Computed values

Compound & Space group & Theory & Remark & Result \\
\hline
C12H17PS & P1 & r2SCAN+rVV10 & - & energy above hull 76 meV/atom; cohesive energy 4.59 eV/atom; density 1.25 g/cm³ \\
Sr2Au3Al5 & Ibam & r²SCAN & metallic, and in good metals electrons carry most of the heat & bulk over shear modulus 2.18; longitudinal sound speed 4.17 km/s; transverse sound speed 2.23 km/s; mean sound speed 2.49 km/s; Debye temperature 267 K; minimum lattice thermal conductivity 0.63 W/(m K) \\
ScW2 & P63/mmc & r²SCAN & - & elastic constant (C11) 281 GPa; elastic constant (C12) 142 GPa; elastic constant (C13) 139 GPa; elastic constant (C33) 286 GPa; elastic constant (C44) 50.4 GPa \\
WMo2 & Cmcm & r²SCAN & - & mean interband ε2 from 800 to 2500 nm 20 \\